Simulation summary

| Formula | Functional | Y-Br distance to the leaving ligand in the reactant [Å] | Total Wiberg-Mayer bond order to the leaving ligand | Relaxed force constant of the bond that breaks [N/m] | Bader charge on the leaving ligand in the reactant [e] | Electronic dissociation energy to unrelaxed fragments [kJ/mol] |
|---|---|---|---|---|---|---|
| the gas-phase reaction YCl2Br → YCl2 + Br | PBE0-D3(BJ) | 2.586 | 0.97 | 166 | -0.70 | 461 |